Task: estimate the transition-state theory on optB88-vdW//r2SCAN+rVV10 result for the reaction [CH3O3S]* + MoCl5 → Cl* + [CH3O3S]MoCl4* at a full inhibitor layer of methanesulfonic acid (bound by MeSO3H → CH3SO3* + ½ H2; 5.6 per nm²), less one molecule per cell, on pristine (100) surface of TiN (surface cell area 1.78 nm², p = 10 Pa) (remark: not checked against measurements; each molecule is taken to wait as the bound ion; from a constrained structure, not a true saddle; the adsorbed precursor is ionized, so this holds only at about one per cell; with estimated vibrations).
Answer: log10 k_fwd (k_fwd in s⁻¹, adsorbed reactant) at 400 °C -19.6

Task: estimate the transition-state theory on optB88-vdW//r2SCAN+rVV10 result for the reaction [C8H17S]* + Hf(NMe2)4 → NMe2* + [C8H17S]Hf(NMe2)3 (Hf(NMe2)4 = tetrakis(dimethylamido)hafnium) at a full inhibitor layer of 1-octanethiol (bound by OctSH → C8H17S* + ½ H2; 6.1 per nm²) on pristine W(110) (surface cell area 1.48 nm², p = 10 Pa) (remark: not checked against measurements; an inhibitor lifts off the surface, over an unknown barrier; from a constrained structure, not a true saddle; the final products' energy is unknown; with estimated vibrations).
Answer: log10 of the net rate per site in s⁻¹ at 150 °C, for this reaction in the absence of competing ones -127.4, log10 of the net rate per site in s⁻¹ at 250 °C, for this reaction in the absence of competing ones -104.4 and log10 of the net rate per site in s⁻¹ at 350 °C, for this reaction in the absence of competing ones -88.7

Task: estimate the optB88-vdW//r2SCAN+rVV10 result for the reaction Ru(acac)3 → C15H20O6Ru* + H* (by C-H scission, on the surface's metal atoms; Ru(acac)3 = tris(acetylacetonato)ruthenium) on clean c-TaN(100), distorted (cell footprint 1.54 nm²) (remark: r2SCAN+rVV10 missed its lab check on barriers; a structure isn't fully relaxed; crowded by its periodic images; its electronic state is in doubt; the ideal slab's distortion is peculiar to this cell).
Answer: transition-state energy referenced to the reactants at infinite separation -5.79 eV

Q: What does transition-state theory on rev-vdW-DF2//r2SCAN+rVV10 give for MoF6 adsorbed on a full inhibitor layer of butylphosphonic acid (bound by BuPO3H2 → PC4H10O3* + ½ H2; 5.9 per nm²), less one molecule per cell, on pristine Mo(110) (surface cell area 1.54 nm², p = 10 Pa) (remark: not checked against measurements; each molecule is taken to wait as the bound ion; the adsorbed precursor is ionized, so this holds only at about one per cell; the reference layer relaxed to a lower form; with estimated vibrations)?
A: The log10 of the fractional coverage of physisorbed or chemisorbed intact molecules in equilibrium with the gas at 400 °C, not counting reactions is -0.1.

Task: estimate the optB88-vdW//r2SCAN+rVV10 result for bis(ethylcyclopentadienyl)ruthenium adsorbed on a full inhibitor layer of pinacolborane (bound by HBpin → BC6H12O2* + ½ H2; 2.5 per nm²), less one molecule per cell, on bare Ru(0001) (1.57 nm² cell) (remark: not checked against measurements).
Answer: molecular ΔE_ads (negative for binding) -0.53 eV

Task: estimate the transition-state theory on rev-vdW-DF2//r2SCAN+rVV10 result for the reaction Mo(MeCp)(CO)2(NO) → Mo(MeCp)(CO)(NO)* + CO (Mo(MeCp)(CO)2(NO) = dicarbonyl(methylcyclopentadienyl)(nitrosyl)molybdenum) at a full inhibitor layer of acetic acid (bound by AcOH + OH* → C2H3O2* + H2O; 3.4 per nm²) on amorphous SiO2 with 4.1 OH per nm² (1.45 nm² cell, gas at 10 Pa) (remark: not checked against measurements; an unconfirmed saddle; one patch of a glass that a learned potential made; the separated products may be too high; the slab has a lower form; with estimated vibrations).
Answer: log10 of the net rate per site in s⁻¹ at 150 °C, for this reaction in the absence of competing ones -19.4, log10 of the net rate per site in s⁻¹ at 250 °C, for this reaction in the absence of competing ones -16.1 and log10 of the net rate per site in s⁻¹ at 350 °C, for this reaction in the absence of competing ones -13.8

Q: What does transition-state theory on HSE06-D3(BJ)//r2SCAN+rVV10 give for the reaction [C4H9S]* + HfCpCl3 → Cl* + [C4H9S]Hf(C5H5)Cl2 (HfCpCl3 = trichloro(cyclopentadienyl)hafnium) at a full inhibitor layer of butanethiol (bound by BuSH + OH* → C4H9S* + H2O; 3.3 per nm²) on a-HfO2 with a surface OH coverage of 6.7 per nm² (surface cell area 1.19 nm², p = 10 Pa) (remark: not checked against measurements; in the adsorbed product the ligand only bridges to the surface; one patch of a glass that a learned potential made; with estimated vibrations)?
A: The E_a for desorption of the gaseous product (Arrhenius, 250 °C) is 0.93 eV and the decadic logarithm of the rate constant for release of the gaseous product from the surface in s⁻¹ at 250 °C is 10.9.

Q: What does transition-state theory on rev-vdW-DF2//r2SCAN+rVV10 give for the reaction Mo(PhEt)2 → C16H19Mo* + H* (by C-H scission; Mo(PhEt)2 = bis(ethylbenzene)molybdenum) on pristine Cu(111) (surface cell area 1.48 nm², p = 10 Pa) (remark: this method missed its lab check on sticking probabilities; a structure isn't fully relaxed; the path was followed in a higher electronic state; the saddle may be that of another motion; with estimated vibrations)?
A: The log10 of the reactive sticking probability at 250 °C is -7.6.

Q: What does optB88-vdW//r2SCAN+rVV10 give for the reaction MoCl5 → MoCl4* + Cl* at a full inhibitor layer of ethanol (bound by EtOH → C2H5O* + H*; 5.1 per nm²), less one molecule per cell, on pristine C54-TiSi2(001) (cell footprint 1.57 nm²) (remark: not checked against measurements; the inhibitors move aside, over an unknown barrier; the slab has a lower form)?
A: The adsorbed-product state energy with respect to the isolated reactants is -2.81 eV.

Task: estimate the transition-state theory on r2SCAN+rVV10 result for HfCl4 adsorbed on a full inhibitor layer of butanethiol (bound by BuSH + OH* → C4H9S* + H2O; 3.8 per nm²) on native-oxide model for ruthenium consisting of a disordered RuO2 layer on Ru(0001) with 3.8 OH per square nanometre (surface cell area 1.57 nm², p = 10 Pa) (remark: not checked against measurements; one patch of a glass that a learned potential made; with estimated vibrations).
Answer: log10 of the fractional coverage of physisorbed or chemisorbed intact molecules in equilibrium with the gas at 250 °C, not counting reactions -1.8

Task: estimate the transition-state theory on ωB97M-V//r2SCAN+rVV10 result for the reaction C2H5O* + H2O → EtOH + OH* at a full inhibitor layer of ethanol (bound by EtOH + OH* → C2H5O* + H2O; 3.4 per nm²) on amorphous MoO3 with 4.1 OH/nm² (model of the native oxide on Mo) (surface cell area 1.46 nm², p = 10 Pa) (remark: r2SCAN+rVV10 missed its lab check on layers' densities and losses; one patch of a glass that a learned potential made; the loss may only thin the layer).
Answer: log10 of the net rate per site in s⁻¹ at 150 °C, for this reaction in the absence of competing ones -4.6, log10 of the net rate per site in s⁻¹ at 250 °C, for this reaction in the absence of competing ones -3.6, log10 of the net rate per site in s⁻¹ at 350 °C, for this reaction in the absence of competing ones -3.0 and log10 of the net rate per site in s⁻¹ at 450 °C, for this reaction in the absence of competing ones -2.5

Task: estimate the optB88-vdW//r2SCAN+rVV10 result for the reaction MoO2Cl2 → MoO2Cl* + Cl* at a full inhibitor layer of (dimethylamino)trimethylsilane (bound by SiMe3(NMe2) → SiC5H14N* + H*; 2.7 per nm²) on bare CoSi2(111), ending in a Si-Co-Si trilayer (1.10 nm² cell) (remark: not checked against measurements; the inhibitors move aside, over an unknown barrier).
Answer: adsorbed-product state energy with respect to the isolated reactants -1.43 eV

Q: What does transition-state theory on rev-vdW-DF2//r2SCAN+rVV10 give for the reaction Cl* + Hf(NMe2)4 → NMe2* + HfCl(NMe2)3 (Hf(NMe2)4 = tetrakis(dimethylamido)hafnium) on (0001) surface of β-Si3N4 bearing 6.0 chlorine atoms and 6.0 NH groups per square nanometer (surface cell area 1.50 nm², p = 10 Pa) (remark: this method missed its lab check on sticking probabilities)?
A: The Arrhenius activation energy of the reaction from the adsorbed state at 250 °C is 2.08 eV, the log10 k_fwd (k_fwd in s⁻¹, adsorbed reactant) at 250 °C is -11.3, the log k_b (base 10, backward reaction, s⁻¹) at 250 °C is -17.5 and the log10 of the reactive sticking probability at 250 °C is -26.5.

Q: What does r2SCAN+rVV10 give for the reaction RuCpEt(CO)2 → Ru(C5H5)(CO)2* + Et* (RuCpEt(CO)2 = dicarbonyl(cyclopentadienyl)(ethyl)ruthenium) on pristine Co(0001) (cell footprint 0.84 nm²) (remark: a structure isn't fully relaxed)?
A: The d_TS(Ru–C) of the bond cleaved in the reaction is 2.60 angstrom and the lower limit on the imaginary-mode wavenumber at the TS is 361 cm-1.

Q: What does transition-state theory on optB88-vdW//r2SCAN+rVV10 give for the reaction O-H* + Ru(tmm)(CO)3 → O-Ru(CO)3(tmm·H)* (Ru(tmm)(CO)3 = tricarbonyl(trimethylenemethane)ruthenium) at a full inhibitor layer of (dimethylamino)trimethylsilane (bound by SiMe3(NMe2) + H* → SiC3H9* + C2H7N; 3.4 per nm²), less one molecule per cell, on Si(100)-(2×1) surface with one OH and one H per dimer and all OH groups aligned on one side of the row (surface cell area 1.18 nm², p = 10 Pa) (remark: not checked against measurements; the product can fall back, so it assumes a further step that takes 1 s; with estimated vibrations)?
A: The log10 of the net rate per site in s⁻¹ at 150 °C, for this reaction in the absence of competing ones is -14.0, the log10 of the net rate per site in s⁻¹ at 250 °C, for this reaction in the absence of competing ones is -14.0 and the log10 of the net rate per site in s⁻¹ at 350 °C, for this reaction in the absence of competing ones is -14.0.

Task: estimate the transition-state theory on optB88-vdW//r2SCAN+rVV10 result for the reaction MoO2(acac)* + H2 → (MoO2(acac)·H2)* (with its H-H bond parted) on amorphous WO3 with 4.1 OH per nm² (a model of tungsten's native oxide), carrying the product of MoO2(acac)2 → MoO2(acac)* + acac* (surface cell area 1.46 nm², p = 10 Pa) (remark: not checked against measurements; a spin crossing wasn't calculated; one patch of a glass that a learned potential made; the path was followed in a higher electronic state; the precursor's own reaction is doubtful; with estimated vibrations).
Answer: log10 k_fwd (k_fwd in s⁻¹, adsorbed reactant) at 250 °C -5.8

Q: What does r2SCAN+rVV10 give for the reaction Ru(chd)(CO)2* + H2 → Ru(chd)(CO)2(H2) (which leaves the surface) on hydroxylated monoclinic ZrO2(-111), with 4.5 bridging OH per nm², carrying the product of Ru(chd)(CO)3 → Ru(chd)(CO)2* + CO (cell footprint 1.33 nm²)?
A: The d_TS(Ru–H) of the bond formed in the reaction is 2.42 angstrom, the d_TS(Ru–O) of the bond cleaved in the reaction is 2.90 angstrom, the lower limit on the imaginary-mode wavenumber at the TS is 171 cm-1 and the zero-point energy difference between the transition state and the separated reactants is 0.06 eV.

Task: estimate the transition-state theory on rev-vdW-DF2//r2SCAN+rVV10 result for the reaction Hf(NEtMe)4 → Hf(NEtMe)3* + NEtMe* (Hf(NEtMe)4 = tetrakis(ethylmethylamido)hafnium) on bare W-terminated WC(0001) (surface cell area 0.88 nm², p = 10 Pa) (remark: this method missed its lab check on sticking probabilities; a lower, reacted state exists; crowded by its periodic images; the product can fall back, so it assumes a further step that takes 1 s; with estimated vibrations).
Answer: log10 of the net rate per site in s⁻¹ at 150 °C, for this reaction in the absence of competing ones -8.6, log10 of the net rate per site in s⁻¹ at 250 °C, for this reaction in the absence of competing ones -7.2, log10 of the net rate per site in s⁻¹ at 350 °C, for this reaction in the absence of competing ones -6.2 and log10 of the net rate per site in s⁻¹ at 450 °C, for this reaction in the absence of competing ones -5.5

Task: estimate the r2SCAN+rVV10 result for bis(ethylbenzene)molybdenum adsorbed on OH-passivated 4H-SiC(0001) (one Si–OH bond per topmost Si) (cell footprint 0.98 nm²) (remark: an electron probably moves on adsorption; on the hexagonally stacked one of this polytype's two terraces).
Answer: shortest distance from the molecule's H to the surface's O 2.29 angstrom and net Bader charge on the adsorbed molecule 0.04 e

Task: estimate the ωB97M-V//r2SCAN+rVV10 result for the reaction Ru(EtCp)* + H2 → RuH(EtCp)* + H* (with that H on an atom that held the fragment) on amorphous Al2O3 with 7.2 OH per nm², carrying the product of O-H* + Ru(EtCp)(NC4H4) → O-Ru(EtCp)* + pyrrole (1.11 nm² cell) (remark: not checked against measurements; one patch of a glass that a learned potential made; the precursor's own reaction is doubtful; the reference surface relaxed to a lower form; the slab has a lower form).
Answer: E_a from the adsorbed state 1.22 eV, transition-state energy referenced to the reactants at infinite separation 0.92 eV and adsorbed-product state energy with respect to the isolated reactants 0.75 eV